Simulation summary

Crystal  Space group  Functional  Result
delta′-Ti₂N  I4₁/amd  DFT-r2SCAN  minimum matching area on AlN(0001) within 2% lattice mismatch 201 Å²; misfit strain for the best simple lattice match to AlN(0001) 6.4 %
Ti8W7  P42/mnm  DFT-r2SCAN  minimum matching area on AlN(0001) within 2% lattice mismatch 217 Å²